First-principles data

When Co₂Al₃Ru (P3m1) is calculated with rSCAN, the density of electronic states g(E) within roughly 0.2 eV on either side of the Fermi level is 0.744 states/eV per atom, the spin polarisation of the electronic states near the Fermi level is -20.14 % and the largest single-site spin moment (m_max) is 2.215 Bohr magnetons.
We ran PBEsol on Sn₆Au₃Pd (P3m1) and found that its density of electronic states g(E) within roughly 0.2 eV on either side of the Fermi level is 0.413 states/eV per atom.